Calculated properties

Formula; Space group; Case; Theory; Remark; Isotropic ²⁷Al hyperfine coupling a [MHz]; Axial ²⁷Al hyperfine coupling b (A∥ = a + 2b) [MHz]
wurtzite AlN; P63mc; P on Al's site, charge -1, spin 1/2, about Cs symmetry, nucleus: Al with 4 N at 1.87 to 1.90 Å, 6.63 Å from the atom with the most spin, mean of 2 alike; r²SCAN on HSE06 geometries; "this charge is never the stable one; rough, as it's sensitive to the k-mesh; the isotropic part lacks core polarization"; 7.33; 0.25
α-Al2O3; R-3c; C on O's site next to Ca on Al's site, charge 0, spin 1/2, about C1 symmetry, nucleus: Al with 6 O at 1.84 to 2.02 Å, 2.56 Å from the atom with the most spin; DD-PBE0 on HSE06 geometries; "this charge is never the stable one; the isotropic part lacks core polarization"; 17.4; 1.33
hafnium zirconate; Pc; Al dopant on a Hf site complexed with a W dopant on a Hf site, polar orthorhombic phase, Hf and Zr in alternate (001) planes, charge -2, spin 3/2, about C1 symmetry, nucleus: Al with 6 O at 1.87 to 2.12 Å, part of the defect, 3.71 Å from the atom with the most spin; PBEsol on HSE06 geometries; the isotropic part lacks core polarization; 2.15; 0.44